DFT results

## amorphous In-Ga-Zn oxide (In:Ga:Zn = 2:1:1), In atom (bonded to 5 O; 3.02 Å from the defect) at an O vacancy holding one H (charge +1; as H on metal; the missing O was bonded to 1 In and 2 Ga; nearest metals Ga at 1.7 Å, Ga at 2.2 Å, In at 2.3 Å, In at 3.0 Å and Zn at 3.4 Å)
LAK on r2SCAN geometries results
remark: such values missed their lab check, which had only other elements; a learned potential made the glass; the sign means little, as η is near 1
quadrupole coupling C_Q of ¹¹⁵In: -193 MHz

## Si(111) surface with all other sites capped by H, band of the antisymmetric Si-Cl stretch of Cl bonded to Si (one mode per cell) at the reacting site after the step SiHCl3(g) → SiHCl2* + Cl* (at two neighbouring top atoms (bare Si and bare Si)), supercell cross-section 1.2 nm²
PBEsol results
remark: the product may have lower forms
harmonic wavenumber: 555 cm-1

## polar orthorhombic (Pca21) HfO₂ with Si on 3.12% of the cation sites and Sn on 3.12% of the cation sites, mechanically free, single SQS configuration Hf₃₀SiSnO₆₄, uniform polarization flip, spacer layers turn polar and polar layers turn into spacers
r2SCAN results
remark: not checked against measurements; another path to the same state is lower
switching barrier: 30.0 meV per formula unit

## monoclinic ZrO₂(1̄11) hydroxylated to 4.5 bridging OH/nm², reaction O-AlEt2* + H2O → O-AlEt(OH)* + C2H6 (co-reactant's ligand exchange; following O-H* + AlEt3 → O-AlEt2* + C2H6; the grafted Al is bonded to two O of the surface), slab area 1.33 nm² per cell
r2SCAN+rVV10 results
remark: not checked against measurements
adsorption energy before reaction (negative if bound): -1.40 eV
reaction energy (from the separated reactants to the separated products, at the best site found): -2.34 eV

## Mo in Im3̄m, brittle cleavage along a (100) sheet of Pt solutes occupying Mo lattice sites, Γ_Pt = 2.52 nm⁻² (1 per 4 primitive 2D cells), cell charge q = 0, cleaved between atomic planes spaced by 1.58 Å
RPBE on rescaled r2SCAN geometries results
remark: not checked against measurements; may be of another magnetic state
change in the rigid work of separation per Pt atom (from the pure crystal's): -2.19 eV
peak traction (in rigid separation, estimated at r2SCAN's peak opening): 32.6 GPa
relative change in the peak traction (from the pure crystal's, estimated at r2SCAN's peak opening): -12.3 %

## Si(001)/SiO₂/Hf₀.₅Zr₀.₅O₂ stack, O atom (bonded to 1 H at 0.97 Å, 1 Si at 1.69 Å and 1 Zr at 2.21 Å; bonded to the added H; 0.6 Å into the amorphous SiO2 from the SiO2/Hf0.5Zr0.5O2 interface nearest the channel's lower face) at interstitial H (charge +1; 1.2 Å into the amorphous SiO2 from the SiO2/Hf0.5Zr0.5O2 interface nearest the channel's lower face) in a stack
r2SCAN ΔSCF on HSE06 geometries results
remark: atoms' shifts narrowly missed their lab check; one small model of the interface; a final state kept from drawing electrons into an empty level
core-level O 1s binding-energy shift (relative to the mean line inside the amorphous SiO2 on the channel's upper face without the defect): 1.85 eV

## product complex of the gas-phase abstraction Ru(PhEt)(chd) + F → Ru(cyclo[CH2CHCHCHCHCH])(PhEt) + HF, doublet; PhEt: ethylbenzene, chd: 1,3-cyclohexadiene
PBE0-D3(BJ)//ωB97X-D3(BJ) results
remark: not checked against measurements
enthalpy at 298 K relative to the separated reactants: -232.5 kJ/mol

## W(110)/m-HfO₂(010)/W(110) MIM structure with 5.6 added oxygen atoms per nm², O atom (bonded to 1 W at 2.10 Å and 2 Hf at 2.13 to 2.17 Å; 2.5 Å from the defect's centre; 2.2 Å into the monoclinic HfO2(010) from the electrode's outer plane) at an O vacancy (3.9 Å into the monoclinic HfO2(010) from the electrode's outer plane) in a stack
PBEsol ΔSCF on r2SCAN geometries results
remark: atoms' shifts narrowly missed their lab check; one small model of the interface; includes a wider rearrangement of the stack
core-level O 1s binding-energy shift (relative to the same atom without the defect): -0.91 eV
initial-state part of the O 1s shift (relative to the same atom without the defect): -1.14 eV
final-state (screening) part of the O 1s shift (relative to the same atom without the defect): 0.23 eV